Computed values

[LAK on r2SCAN geometries] non-crystalline In–Ga–Zn oxide with [In]:[Ga]:[Zn] = 1:3:6, O atom (bonded to 1 In, 1 Ga and 1 Zn; 3.81 Å from the defect) at interstitial H (charge -1; as H on metal; nearest metals Ga at 1.6 Å, In at 2.4 Å, Zn at 2.9 Å, Ga at 2.9 Å and Ga at 3.0 Å) (remark: such values missed their lab check; a learned potential made the glass; usually not the lowest form at this charge): ¹⁷O quadrupole coupling constant (C_Q) = 4.26 MHz